DFT results

La3NBr6 in Pbca by r²SCAN+rVV10 => n(La 5d) per atom summed over filled states 1.4, occupied La 5d band center relative to the valence band maximum -2.12 eV, n(La 4f) per atom summed over filled states 0.2, occupied La 4f band center relative to the valence band maximum -1.06 eV, n(N 2p) per atom summed over filled states 3.9, occupied N 2p band center relative to the valence band maximum -0.63 eV
RbBaZnF6 in Imma by r2SCAN meta-GGA => n(F 2p) per atom summed over filled states 5.7, occupied F 2p band center relative to the valence band maximum -1.65 eV
Mn2GaC in R3m by r2SCAN meta-GGA => n(C 2p) per atom summed over filled states 3.4, band center ε_2p − E_F of occupied C states -5.40 eV
LiMnIn2Cl5 in Cmc21 by r²SCAN+U+rVV10 => n(Mn 3d) per atom summed over filled states 5.2, occupied Mn 3d band center relative to the valence band maximum -3.88 eV, n(In 5s) per atom summed over filled states 1.9, occupied In 5s band center relative to the valence band maximum -2.35 eV, n(In 5p) per atom summed over filled states 0.8, n(Cl 3p) per atom summed over filled states 5.6
Sc5HfGa6 in Immm by r2SCAN meta-GGA => n(Sc 3d) per atom summed over filled states 1.9, band center ε_3d − E_F of occupied Sc states -2.11 eV, n(Hf 5d) per atom summed over filled states 3.2, band center ε_5d − E_F of occupied Hf states -2.43 eV, n(Ga 4s) per atom summed over filled states 1.2, band center ε_4s − E_F of occupied Ga states -6.95 eV
La2US5 in Pnma by r2SCAN meta-GGA => n(La 5d) per atom summed over filled states 1.7, n(La 4f) per atom summed over filled states 0.2, occupied La 4f band center relative to the valence band maximum -2.49 eV, n(U 6d) per atom summed over filled states 2.3, n(U 5f) per atom summed over filled states 2.8, occupied U 5f band center relative to the valence band maximum -1.01 eV
La6RuRhIn2 in R-3 by r2SCAN meta-GGA => n(Rh 4d) per atom summed over filled states 8.3, band center ε_4d − E_F of occupied Rh states -3.33 eV, n(In 5s) per atom summed over filled states 1.3, band center ε_5s − E_F of occupied In states -5.01 eV, n(In 5p) per atom summed over filled states 2.4, band center ε_5p − E_F of occupied In states -0.93 eV
Na3GdBr3Cl3 in R3 by r²SCAN+rVV10 => n(Gd 5d) per atom summed over filled states 1.6, n(Gd 4f) per atom summed over filled states 7.1, occupied Gd 4f band center relative to the valence band maximum -3.58 eV, n(Br 4p) per atom summed over filled states 5.6, occupied Br 4p band center relative to the valence band maximum -0.92 eV, n(Cl 3p) per atom summed over filled states 5.6